DFT (r2SCAN) predicts that HoPd3S4 (holmium palladium sulfide) (space group Pm-3n) has a crystallographic density D_x of 6.89 g/cc, an energy relative to the most stable decomposition products of 10 meV per atom and a density of states at the Fermi level of 0.42 per eV per atom. r²SCAN+rVV10 gives CsRbSn2I5Br (space group Pmc21) a crystallographic density D_x of 4.50 g/cc and an E_coh per atom of 2.81 eV/atom. DFT (r2SCAN) gives CaCu2O2 (calcium copper oxide) (space group I41/amd) a crystallographic density D_x of 5.07 g/cc, an energy relative to the most stable decomposition products of 70 meV per atom and an E_coh per atom of 4.64 eV/atom. r²SCAN+rVV10 predicts that Ag7MnGaSn3Te4Se8 (space group P1) has a crystallographic density D_x of 5.91 g/cc, an energy relative to the most stable decomposition products of 63 meV per atom and an E_coh per atom of 3.23 eV/atom.